Computed values

At the r2SCAN meta-GGA level, Te (P3₁21) (-0.5% strain applied along the [0001] axis) shows a lowest zone-center optical phonon frequency (negative if imaginary) of 81.67 cm⁻¹.

At the r2SCAN meta-GGA level, BGa₅InP₇ (R3m) (lattice fixed to that of InGa₅BAs₇) shows a lowest zone-center optical phonon frequency (negative if imaginary) of 42.68 cm⁻¹.